Calculated properties

1. elementary step H2* → 2H* on Ru(0001) in the presence of 2.0 CH2CHCHCH2* per nm², periodic surface cell of 1.02 square nanometres: r²SCAN+rVV10//rev-vdW-DF2 (remark: not checked against measurements; an adsorbed state may be short-lived) ΔE of reaction with adsorbates at infinite separation -0.78 eV
2. amorphous Al2O3 with 7.2×10¹⁴ OH/cm², reaction OH* + imidazole → N2C3H3* + H2O, 1.11 nm² periodic slab model: rev-vdW-DF2//r²SCAN+rVV10 (remark: not checked against measurements; one patch of a glass that a learned potential made; other bonds change too; the slab has a lower form) adsorbed-product state energy with respect to the isolated reactants 0.07 eV, reaction energy between isolated reactants and isolated products 0.97 eV, by-product desorption energy 0.90 eV
3. amorphous HfO2 with 6.7 OH per nm², reaction O-H* + HfCp(NMe2)3 → O-Hf(C5H5)(NMe2)2* + HNMe2 (HfCp(NMe2)3 = (cyclopentadienyl)tris(dimethylamido)hafnium) at a full inhibitor layer of butylphosphonic acid (bound by BuPO3H2 + OH* → PC4H10O3* + H2O; 3.3 per nm²), less one molecule per cell,, 1.19 nm² cell: r²SCAN+rVV10 (remark: not checked against measurements; one patch of a glass that a learned potential made) adsorbed-product state energy with respect to the isolated reactants -1.26 eV, reaction energy between isolated reactants and isolated products -1.24 eV
4. clean Si(001)-2×1, reaction NH3(g) → NH2* + H* (dissociative adsorption) at neighbouring atoms of two dimers in one row (bare Si and bare Si), 2.36 nm² cell: RPBE//r²SCAN+rVV10 (remark: not checked against measurements; the path was followed in a higher electronic state) product energy referenced to the separated reactants -1.41 eV
5. the reaction AlI* + H* → Al* + HI* on Mo(321): RPBE//rev-vdW-DF2 (remark: this method puts whole depositions too far uphill) ΔE of reaction with adsorbates at infinite separation 2.17 eV
6. organosilicate glass (SiCOH) with one methyl group to three Si (modelled as Si30C10O55H30), reaction Si-CH3 + H2O → Si-OH + CH4 of one molecule with one Si-CH3 bond, at one 1.83 Å bond picked as typical, with the attacked Si bonded to O at 1.61, O at 1.63, O at 1.65 and C at 1.83 Å, and the leaving C to 3 H and 1 Si at angles of 110°, 111° and 112° to the bond: r²SCAN on r²SCAN+rVV10 geometries (remark: the same calculation in r2SCAN+rVV10 missed its lab check on reaction energies; the glass is a bond-switching model) reaction energy (relative to the gas-phase molecule and pristine glass, by-product in the gas phase, negative if exothermic) -1.18 eV
7. amorphous SiO2 with 4.1×10¹⁴ OH/cm², reaction [C2H2N3]* + MoO2Cl2 → Cl* + [C2H2N3]MoO2Cl at a full inhibitor layer of 1,2,4-triazole (bound by triazole + OH* → C2H2N3* + H2O; 3.4 per nm²), 1.45 nm² periodic slab model: r²SCAN+rVV10 (remark: not checked against measurements; one patch of a glass that a learned potential made; the slab has a lower form) adsorbed-product state energy with respect to the isolated reactants -0.28 eV, reaction energy between isolated reactants and isolated products 0.43 eV
8. amorphous Si3N4 with 4.3 NH2 and 4.3 NH per nm², reaction N-H* + Ru(tmm)(CO)3 → N-Ru(CO)3(tmm·H)* (Ru(tmm)(CO)3 = tricarbonyl(trimethylenemethane)ruthenium) at a full inhibitor layer of benzotriazole (bound by benzotriazole + NH2* → C6H4N3* + NH3; 3.4 per nm²), 1.16 nm² cell: HSE06-D3(BJ)//r²SCAN+rVV10 (remark: not checked against measurements; its edge-sharing tetrahedra may be unusually reactive; one patch of a glass that a learned potential made; the slab has a lower form) adsorbed-product state energy with respect to the isolated reactants 1.95 eV
9. surface reaction C5H5* → cyclo[CCHCHCHCH]* + H* on Al3Ta(110) (Al termination): RPBE//rev-vdW-DF2 (remark: not checked against measurements) ΔE of reaction with adsorbates at infinite separation 0.92 eV
10. the reaction MoOI* → MoO* + I* on Mo/Si-terminated tetragonal MoSi2(110): optB88-vdW//rev-vdW-DF2 (remark: this method puts whole depositions too far uphill) ΔE of reaction with adsorbates at infinite separation 1.14 eV
11. SiCl2I2(a) → SiClI2(a) + Cl(a) on the Si-terminated (10-12) face of TaSi2: rev-vdW-DF2 (remark: not checked against measurements) ΔE of reaction with adsorbates at infinite separation -1.40 eV
12. otherwise clean 1 ML Ge/Si(001)-(2×1), reaction GeH3* → GeH2* + H* (decomposition of an adsorbed fragment; the group's H moves to a surface Ge atom that is three or more bonds from its site, and its Ge atom bonds to a surface Ge atom that is two bonds from its site) at the two atoms of one dimer (Ge-GeH3 and Ge-H), 2.36 nm² simulation cell: RPBE//r²SCAN+rVV10 (remark: not checked against measurements; a state with two lone dangling bonds may have a lower, spin-polarized form) energy of reaction 0.38 eV
13. clean (110) facet of W, reaction Hf(MeCp)2Me(OMe) → C14H19HfO* + H* (by C-H scission; Hf(MeCp)2Me(OMe) = methoxo(methyl)bis(methylcyclopentadienyl)hafnium) at a full inhibitor layer of pyridine (bound by pyridine → C5H4N* + ½ H2; 4.7 per nm²), less one molecule per cell,, 1.48 nm² periodic slab model: r²SCAN+rVV10 (remark: not checked against measurements; a product has no bond to the surface, and might desorb; the reference layer relaxed to a lower form) adsorbed-product state energy with respect to the isolated reactants -0.04 eV
14. reaction Pt(MeCp)(CH3)3* + O* → Pt(MeCp)(CH2)(CH3)2* + OH* on Pt(111): RPBE//rev-vdW-DF2 (remark: this method puts whole depositions too far uphill) ΔE of reaction with adsorbates at infinite separation -0.60 eV
15. amorphous Ta2O5 with 4.7×10¹⁴ OH/cm², reaction O-[C3H9Si]* + Ru(EtCp)2 → O-Ru(EtCp)* + [C3H9Si]EtCp (Ru(EtCp)2 = bis(ethylcyclopentadienyl)ruthenium) at a full inhibitor layer of (dimethylamino)trimethylsilane (bound by SiMe3(NMe2) + H* → SiC3H9* + C2H7N; 3.9 per nm²), less one molecule per cell,, 1.27 nm² periodic slab model: HSE06-D3(BJ)//r²SCAN+rVV10 (remark: not checked against measurements; one patch of a glass that a learned potential made; the slab has a lower form) adsorbed-product state energy with respect to the isolated reactants 2.15 eV, reaction energy between isolated reactants and isolated products 3.07 eV
16. dissociation of adsorbed CH2N into adsorbed CH2 and an adsorbed N atom on Si-terminated IrSi(011) (axes b < a < c): rev-vdW-DF2 (remark: not checked against measurements) ΔE of reaction with adsorbates at infinite separation 0.74 eV